hexagonal ReB2 [P63/mmc] by PBEsol => c-axis resistivity–mean free path product 6.221 10⁻¹⁶ Ω m²
CaAl2Si2 [P-3m1] by PBEsol (remark: doubtful) => c-axis resistivity–mean free path product 69.02 10⁻¹⁶ Ω m²
tetragonal SrPd2Ge2 [I4/mmm], lattice parameters set to SrNi2Ge2 values by PBEsol => c-axis resistivity–mean free path product 12.48 10⁻¹⁶ Ω m²
tetragonal SrCu2Ge2 [I4/mmm] by PBEsol => c-axis resistivity–mean free path product 10.05 10⁻¹⁶ Ω m²
tetragonal HfRuPdSi2 [I-4m2] by PBEsol => c-axis resistivity–mean free path product 8.832 10⁻¹⁶ Ω m²
alpha-Ti [P63/mmc] by r2SCAN => c-axis resistivity–mean free path product 10.59 10⁻¹⁶ Ω m²
tetragonal LaRh2B2C [I4/mmm] by PBE => c-axis resistivity–mean free path product 19.65 10⁻¹⁶ Ω m²
trigonal Ru2PtNi [P3m1] by PBE => c-axis resistivity–mean free path product 7.266 10⁻¹⁶ Ω m²
hexagonal Ti2Ga [P63/mmc] by PBE => c-axis resistivity–mean free path product 6.382 10⁻¹⁶ Ω m²
tetragonal VZr2CN2 [I4mm] by PBE (remark: doubtful) => c-axis resistivity–mean free path product 19.26 10⁻¹⁶ Ω m²
anti-CdI2-type Ti2O [P-3m1] by PBEsol => c-axis resistivity–mean free path product 10.56 10⁻¹⁶ Ω m²
α-Ta2C, at 15 GPa by PBE => c-axis resistivity–mean free path product 19.49 10⁻¹⁶ Ω m²
YNi2B2C [I4/mmm], at 9 GPa by PBE => c-axis resistivity–mean free path product 12.84 10⁻¹⁶ Ω m²
hexagonal NbSe2 [P63/mmc], at 2 GPa by PBE+D3(BJ) => c-axis resistivity–mean free path product 31.14 10⁻¹⁶ Ω m²
trigonal Nb2TaCN2 [P3m1] by PBEsol => c-axis resistivity–mean free path product 34.30 10⁻¹⁶ Ω m²
tetragonal SrRu2As2 [I4/mmm] by PBE => c-axis resistivity–mean free path product 21.98 10⁻¹⁶ Ω m²
tetragonal BaGa2B2 [I4/mmm] by PBE => c-axis resistivity–mean free path product 24.63 10⁻¹⁶ Ω m²
tetragonal NiMo2 [I4/mmm], lattice parameters set to TiMo2 values by PBEsol => c-axis resistivity–mean free path product 9.047 10⁻¹⁶ Ω m²
collapsed tetragonal CaFe2As2 by PBEsol => c-axis resistivity–mean free path product 13.54 10⁻¹⁶ Ω m²
TaWMoP3 [P-6] by PBEsol => c-axis resistivity–mean free path product 16.88 10⁻¹⁶ Ω m²
tetragonal YPd2Si2 [I4/mmm], lattice parameters set to YNi2Si2 values by PBEsol => c-axis resistivity–mean free path product 7.041 10⁻¹⁶ Ω m²
tetragonal HfNi2Si2 [I4/mmm] by PBE => c-axis resistivity–mean free path product 7.397 10⁻¹⁶ Ω m²
AlB2-type TiB2 [P6/mmm] by PBEsol => c-axis resistivity–mean free path product 27.72 10⁻¹⁶ Ω m²
trigonal PtNiGe [P3m1] by PBE => c-axis resistivity–mean free path product 12.09 10⁻¹⁶ Ω m²
trigonal NiCuAl3 [P3m1] by PBEsol => c-axis resistivity–mean free path product 17.95 10⁻¹⁶ Ω m²
TaVMoC2 [R3m] by PBE => c-axis resistivity–mean free path product 7.146 10⁻¹⁶ Ω m²
hexagonal close-packed Zn by PBE => c-axis resistivity–mean free path product 8.650 10⁻¹⁶ Ω m²
1T-TiSe2 [P-3m1] by PBE+D3(BJ) => c-axis resistivity–mean free path product 53.38 10⁻¹⁶ Ω m²
tetragonal Cu2AlSe2 [I4/mmm], lattice parameters set to Cu2TlSe2 values by PBEsol => c-axis resistivity–mean free path product 24.90 10⁻¹⁶ Ω m²
Tl [P63/mmc] by LDA => c-axis resistivity–mean free path product 8.514 10⁻¹⁶ Ω m²
hexagonal BaPtSb [P-6m2] by PBEsol => c-axis resistivity–mean free path product 53.74 10⁻¹⁶ Ω m²
tetragonal YNi2P2 [I4/mmm] by PBEsol => c-axis resistivity–mean free path product 12.98 10⁻¹⁶ Ω m²